DFT results

When the As(Sn) defect (site 2 of 6) in Sn3Ge4 in P1 (site fraction 1/12) is calculated with HISS, the density of states within about 0.4 eV of the Fermi level is 0.143 states/eV per atom.
When a 2D form of ordered MoS0.5Te1.5 is calculated with DFT-HSE06 (remark: doubtful), the electron affinity is 4.09 eV.
We ran DFT-PBEsol on BaRa2Al3Si3H3 in R3 and found that its onset of strong absorption (10 per μm) is 1.268 eV, its reflectance at 589 nm is 50.23 %, its refractive index at 589 nm is 4.877, its extinction coefficient at 589 nm is 2.158, its refractive index at 193 nm is 1.147 and its extinction coefficient at 193 nm is 1.884.
When the V(Ti)^0 defect (next to 4 S and 2 Se) in a sheet of ordered Hf0.6Ti0.4S0.8Se1.2 (calculated in a cell of 30 atoms) is calculated with DFT-HSE06 (remark: doubtful: the cell, or its vacuum, may be too small for this result), the work function is 6.51 eV.
We ran rMS-RPBEl on the V(Bi)^0 defect in BiGaO3 in Cm (calculated in a cell of 30 atoms) and found that its net spin moment of the cell is 1 μB and its largest spin moment on one atom is 0.209 μB.
When InGaAl4P2Sb4 in Cm is calculated with PET-OMat-S+D3(BJ) (machine-learned potential), the volume is 26.7 Å³ per atom.
We ran DFT-HSE06 on the (101) surface of Hf5MoRu4 in P4/mmm (6.3 Å film) (remark: doubtful: it includes the strain energy of another functional's geometry) and found that its surface energy is 2.91 J/m².
Experimentally, Fe3Al (Fm-3m) has an ordered moment of 2.14 μB (D03, for Fe, the other Fe site, not Fe1). When D03 triiron aluminide is calculated with DFT-PBEsol, the density of states within about 0.4 eV of the Fermi level is 1.050 states/eV per atom, the spin polarisation near the Fermi level is -17.63 % and the largest spin moment on one atom is 2.343 μB.
We ran DFT-PBEsol on Sn6SiGe7 in R3m and found that its elastic constant C33 is 104.8 GPa, its elastic constant C44 is 27.12 GPa, its Poisson's ratio (Hill average) is 0.264 and its Vickers hardness (empirical estimate) is 4.566 GPa.
We ran r2SCAN+D3(BJ)-ATM on the (010) surface plane of Ba4SrAu in P21/m (slab thickness = 8.4 Å) and found that its surface energy is 0.38 J/m².
We ran DFT-PBEsol on LaYGa2O6 in R32 and found that its theoretical band gap is 3.84 eV.
When the V(Cu)^0 defect in Co3CuAl2 in P4mm (24-atom supercell, referenced to the pure elements) is calculated with MS0 (remark: doubtful: it includes the strain energy of another functional's geometry), the formation energy is 0.49 eV.
We ran optB88-vdW on a neutral S vacancy (next to 2 Pd and 1 S) in PtPdS4 in P21/c (24-atom cell, from the pure elements) (remark: doubtful: it includes the strain energy of another functional's geometry) and found that its formation energy is 2.02 eV.
When the (11-20) surface of CsMnBiCl6 in P312 (10.2 Å film) is calculated with DFT-r2SCAN, the surface energy is 0.19 J/m².
We ran PET-OMat-S (machine-learned potential) on WCu4Al3 in P4/mmm (remark: doubtful: it relaxed to a cell whose proportions differ from the given one's by over 8%; without LO-TO splitting) and found that its highest zone-center phonon is 282 cm⁻¹.
We ran HSE12 on the Si(P) defect in ordered InP0.5Sb0.5 in P3m1 (site fraction 1/9) and found that its density of states within about 0.4 eV of the Fermi level is 0.116 states/eV per atom.
We ran MS0 on the (100) surface plane of ordered Mg0.2Cd0.2Zn0.6Te in Imm2 (slab thickness = 6.6 Å) and found that its ionization energy is 5.35 eV.
When the (101) surface of Y5Sn3 in I4/mcm (13.5 Å film) is calculated with PET-MAD-S 1.6 (machine-learned potential), the surface energy is 1.01 J/m².
When the (10-11) surface plane of Co2CuSn4 in R-3m (slab thickness = 7.0 Å) is calculated with MACE-MPA-0 (machine-learned potential), the surface energy is 0.86 J/m².
When the Bi(Ti) defect (5-fold site) in HfTi2GeO8 in Cm (site fraction 1/6) is calculated with r2SCAN+rVV10, the net spin moment of the cell is 1 μB and the largest spin moment on one atom is 0.219 μB.
When Hf2Ta3VC6 in C2/m is calculated with DFT-HSE06 (remark: doubtful: it includes the strain energy of another functional's geometry), the formation energy is -0.80 eV per atom.
When MgZr2N in R3m is calculated with DFT-PBEsol (remark: without LO-TO splitting), the highest zone-center phonon is 530 cm⁻¹.
When ordered CdS0.8Se0.2 in R-3m is calculated with DFT-PBEsol, the density of states within about 0.4 eV of the Fermi level is 0.175 states/eV per atom.
When a neutral Pt vacancy in TiPtPd in Pnma (24-atom cell, from the pure elements) is calculated with SCAN+rVV10 (remark: doubtful: it includes the strain energy of another functional's geometry), the formation energy is 3.10 eV.